Calculated properties

| compound | system | theory | remark | result |
|---|---|---|---|---|
| hydroxylated α-Al2O3(0001), with 5.1 terminal OH and 5.1 bridging OH per nm² | reaction O-H* + SiH3(NiPr2) → O-SiH3* + HNiPr2 (first ligand exchange), 1.37 nm² cell | RPBE//r²SCAN+rVV10 | not checked against measurements | adsorption energy before reaction (negative if bound) 0.36 eV; reaction energy (from the separated reactants to the separated products) -0.76 eV; reaction energy (from the separated reactants to the adsorbed products, before desorption) -0.14 eV; desorption energy of the gaseous product -0.62 eV |
| Ge(110) surface with each topmost Ge atom bonded to one H atom | etch step (*Ge)(*GeH)2Ge• + CH3F(g) → (*Ge)(*GeH)2GeF + CH3(g) (the dangling bond taking F from CH3F), cell area 1.36 nm² | r²SCAN+rVV10 | not checked against measurements | adsorption energy before reaction (negative if bound) -0.18 eV; reaction energy (from the separated reactants to the separated products) -0.11 eV; reaction energy (from the separated reactants to the adsorbed products, before desorption) -0.23 eV; desorption energy of the gaseous product 0.12 eV |
| α-quartz SiO<sub>2</sub>(10-10) at 7.6 vicinal silanol groups/nm² | etch step (*O)3Si(OH) + H2O(g) → (*O)2Si(OH)2 + *OH (H2O breaking the Si-O back bond), cell area 1.31 nm² | HSE06-D3(BJ)//r²SCAN+rVV10 with a CCSD(T) cluster correction | not checked against measurements | adsorption energy before reaction (negative if bound) -0.62 eV; reaction energy (from the separated reactants to the product) 0.20 eV |
| bilayer-stepped 4H-SiC(0001), otherwise H-saturated | reaction GeH4(g) → GeH3* + H* (dissociative adsorption) at two neighbouring atoms of a step's edge (bare C and bare C), 2.62 nm² supercell | rev-vdW-DF2//r²SCAN+rVV10 | not checked against measurements | adsorption energy before reaction (negative if bound) -0.22 eV; reaction energy (from the separated reactants to the product) -3.68 eV |
| otherwise hydrogen-terminated Si(001) 2x1 surface with rebonded SB-type steps | reaction GeH3Cl(g) → GeH3* + Cl* (dissociative adsorption) at two neighbouring rebonded atoms at a step's foot (bare Si and bare Si), 4.73 nm² supercell | RPBE//r²SCAN+rVV10 | not checked against measurements | adsorption energy before reaction (negative if bound) 0.04 eV; reaction energy (from the separated reactants to the product) -2.38 eV |
| β-Si<sub>3</sub>N<sub>4</sub>(0001) with surface group densities of 6.0 nm⁻² for OH and 6.0 nm⁻² for NH | etch step (*N)2(*NH)SiF + HCl(g) → (*N)(*NH)SiClF + *NH (HCl breaking the Si-N back bond (to *N)), cell area 1.50 nm² | rev-vdW-DF2//r²SCAN+rVV10 | not checked against measurements; the surface is metastable, as it has a lower form | adsorption energy before reaction (negative if bound) -0.34 eV |
| Si<sub>0.5</sub>Ge<sub>0.5</sub>(100)-(2×1):F (one F per dimer atom) | etch step F2(g) → F (on a further Ge) + F (on the site's neighbour Si and a further Ge), with the surface's Si-Ge parted (the first reaction of F2 near the Si-Si back bond of (*Si)2SiF2; once the site has reacted with 1 F2), near the site: one Si that starts bonded to Si at 2.33, Ge at 2.39, Ge at 2.39 and Ge at 2.40 Å, 1.22 nm² cell | r²SCAN+rVV10 | not checked against measurements; one random arrangement of the alloy | adsorption energy before reaction (negative if bound) -0.22 eV; reaction energy (from the separated reactants to the product) -4.99 eV |
| H-covered GaN(000-1) | reaction AlCl3(g) + H* → AlCl2* + HCl(g) (exchange with a surface group; the molecule's Cl atom bonds to the surface group's H atom, and the rest of the molecule stays on the surface) at a surface N atom, H on three top atoms in four, 1.05 nm² cell | r²SCAN+rVV10 | not checked against measurements | adsorption energy before reaction (negative if bound) -3.53 eV; reaction energy (from the separated reactants to the separated products) -0.49 eV |